Calculated properties

Within RPBE at r²SCAN's lattice, S replacing Si in 4H-CSi (4H polytype, charge 0, Cs symmetry, local vibrational mode: the highest of 4 found about its light atoms, mostly of atoms other than the defect's S, in a phonon gap) (remark: its lab check passed, but had no case like this) is found to have an ω_harm of 716 cm-1.

Within DFT-PBEsol, the band of the bend of CH bonded to two C and Ru (mixed with the C-C stretch of CH bonded to two C and Ru; the highest in wavenumber of 3 such; 2 modes per cell) at the reacting site before the step O-Ru(EtCp)* + N2H4 → O-Ru(NHNH2)* + EtCpH (earlier: Ru(EtCp)(dmpd) binds at O-H and loses dmpd as Hdmpd; dmpd = 2,4-dimethylpentadienyl) on Q³ α-cristobalite SiO2(101) surface (4.9 SiOH nm⁻²) (in-plane cell area of 1.6 nm²) (remark: such values missed their lab check in r2SCAN+rVV10; another conformer than in r2SCAN+rVV10) is found to have an intensity-weighted band centre (harmonic) of 1186 cm-1.

Within rev-vdW-DF2, the band of the Ge-O stretch of OH bonded to Ge (one mode per cell) at the reacting site after the step H2O(g) → OH* + H* (at neighbouring atoms of two dimers in one row (bare Ge and bare Ge)) on (2×1) reconstruction of clean Si(001) (in-plane cell area of 2.4 nm²) (remark: the product may have lower forms) is found to have a harmonic vibrational wavenumber ν̃ of 602 cm-1.

Within PBEsol at r²SCAN's lattice, Sc on Ga's site next to interstitial Be in wurtzite GaN (space group P63mc) (charge +2, Cs symmetry, local vibrational mode: the 3rd highest of 7, mostly of atoms other than the defect's Be, in a phonon gap) (remark: its lab check passed, but had no case like this) is found to have an ω_harm of 492 cm-1.

Within rev-vdW-DF2, the band of the bend of NH bonded to three Al (the 3rd highest in wavenumber of 3 such; 2 modes per cell) at the reacting site after the step O-H* + MoO2Cl2 → O-MoO2Cl* + HCl on AlN(10-10) with 1 ML OH atop surface Al and 1 ML H atop surface N (one per site) (in-plane cell area of 0.9 nm²) (remark: the product may have lower forms) is found to have an intensity-weighted band centre (harmonic) of 872 cm-1.

Within DFT-r2SCAN, a complex of Al replacing La and Zr replacing La in A-La2O3 (charge -1, C1 symmetry, local vibrational mode: the 4th highest of 4 found about its light atoms, mainly a stretch of O-Al) (remark: its lab check passed, but had no case like this) is found to have an ω_harm of 599 cm-1 and an ω_harm (¹⁶O→¹⁸O, one O at 1.82 Å from defect Al) of 583 cm-1.

Within PBEsol at r²SCAN's lattice, a complex of La replacing Zr and Si replacing Zr in baddeleyite (O2Zr) (charge -1, C1 symmetry, local vibrational mode: the 3rd highest of 3) (remark: its lab check passed, but had no case like this; may lie within the host's longitudinal optical band) is found to have an ω_harm of 800 cm-1.

A complex of Ca replacing Ga and Si replacing Ga in beta-Ga2O3 (space group #12) (charge 0, at a 6-fold site of Ga and a 4-fold site of Ga, C1 symmetry, local vibrational mode: the 3rd highest of 4, mainly a stretch of O-Si) was studied in RPBE at r²SCAN's lattice (remark: its lab check passed, but had no case like this; may lie within the host's longitudinal optical band), where its ω_harm equals 840 cm-1.

The band of the antisymmetric N-H stretch of NH2 bonded to Hf (one mode per cell) at the reacting site before the step N-Hf(NH2)(NEtMe)2* + NH3 → N-Hf(NH2)2(NEtMe)* + HNEtMe (earlier: Hf(NEtMe)4 binds at N-H and loses NEtMe as HNEtMe, then NH3 replaces the grafted group's NEtMe with NH2, releasing HNEtMe) on β-phase Si3N4 (0001) surface with areal densities of 6.0 NH2/nm² and 6.0 NH/nm² (in-plane cell area of 1.5 nm²) was studied in rev-vdW-DF2 (remark: such values missed their lab check in r2SCAN+rVV10), where its harmonic vibrational wavenumber ν̃ equals 3456 cm-1.

The band of the C-C stretch of CH bonded to two C and Ru (the 3rd highest in wavenumber of 3 such; 3 modes per cell) at the reacting site after the step RuCp2 → C10H9Ru* + H* (RuCp2 dissociates at a C-H bond of a ring) on Ru(0001), with a quarter layer of O in hcp hollows (2×2) (1.0 nm² cell) was studied in r²SCAN+rVV10 (remark: such values missed their lab check in r2SCAN+rVV10; the product may have lower forms), where its intensity-weighted band centre (harmonic) equals 1112 cm-1 and its harmonic frequency with H replaced by D equals 1056 cm-1.

Within r²SCAN+rVV10, the band of the bend of OH bonded to two Al (mixed with the symmetric N-C stretch of CH3 bonded to N; rock of CH3 bonded to N; the higher in wavenumber of 2 such; one mode per cell) at the reacting site after the step O-H* + SiMe2(NMe2)2 → O-SiMe2(NMe2)* + HNMe2 on hydroxylated alpha-Al2O3 (0001) carrying 15.3 × 10¹⁴ bridging OH/cm² (in-plane cell area of 1.4 nm²) (remark: such values missed their lab check in r2SCAN+rVV10; the product may have lower forms) is found to have a harmonic vibrational wavenumber ν̃ of 1010 cm-1.

The band of the twist of CH2 bonded to two Mo and N (one mode per cell) at the reacting site after the step NMe2* → MeN=CH2* + H* (earlier: NMe2 is adsorbed alone) on clean (110) surface of molybdenum (in-plane cell area of 1.1 nm²) was studied in rev-vdW-DF2 (remark: such values missed their lab check in r2SCAN+rVV10; the product may have lower forms), where its harmonic vibrational wavenumber ν̃ equals 1011 cm-1.

A complex of Mo replacing W and an interstitial H atom in 2H-S2W (2H polytype, at the measured lattice, charge -1, Cs symmetry, local vibrational mode: the highest of 4, mainly a stretch of S-H) was studied in DFT-PBEsol (remark: rough, as the stretch pulls hard on its neighbours), where its ω_harm equals 1376 cm-1.

The band of the Mo-O stretch of O bonded to three Mg and Mo (mixed with the symmetric Mg-O stretch of O bonded to three Mg and Mo; skeletal bend at Mg bonded to six O; one mode per cell) at the reacting site after the step O-H* + MoO2Cl2 → O-MoO2Cl* + HCl on MgO(111) hydroxylated to 13.1 bridging OH per nm² (in-plane cell area of 0.9 nm²) was studied in DFT-PBEsol (remark: such values missed their lab check in r2SCAN+rVV10; the product may have lower forms), where its harmonic vibrational wavenumber ν̃ equals 746 cm-1.

The band of the rock of CH3 bonded to N (the 3rd highest in wavenumber of 4 such; one mode per cell) at the reacting site before the step O-H* + O-SiMe2(NMe2)* → (O)2SiMe2* + HNMe2 (earlier: SiMe2(NMe2)2 binds at O-H and loses NMe2 as HNMe2) on amorphous InGaZnO4 with 6.9 OH/nm² (in-plane cell area of 1.2 nm²) was studied in r²SCAN+rVV10 (remark: such values missed their lab check in r2SCAN+rVV10; one small patch, and a learned potential made the glass), where its harmonic vibrational wavenumber ν̃ equals 1118 cm-1 and its harmonic frequency with H replaced by D equals 855 cm-1.

A complex of Hf replacing Y and an interstitial H atom in cubic O3Y2 (charge 0, C1 symmetry, local vibrational mode: the 2nd highest of 3) was studied in PBEsol at r²SCAN's lattice, where its ω_harm equals 1054 cm-1.